DFT results

According to r2SCAN+rVV10, La6Sb3AsSe2 (space group C2/m) has a normalized first moment of the occupied Se 4p projected density of states about EF of -4.20 eV.
At the r2SCAN+rVV10 level, Y4Bi2AsP (space group P2/m) shows a normalized first moment of the occupied As 4s projected density of states about EF of -10.76 eV, an electron occupation of the 4p subshell per arsenic atom of 4.0, a normalized first moment of the occupied As 4p projected density of states about EF of -2.74 eV, an electron occupation of the 3p subshell per phosphorus atom of 4.0 and a normalized first moment of the occupied P 3p projected density of states about EF of -2.81 eV.